Simulation summary

Al2O3(0001) (α phase, clean surface), C atom (bonded to 3 H and O) of intact adsorbed MeOH, coverage 0.73 per nm² / HSE06 ΔSCF on r²SCAN+rVV10 geometries (remark: not checked against measurements) / BE(C 1s) − BE(1s of C bonded to 3 H and O in gaseous MeOH) 0.30 eV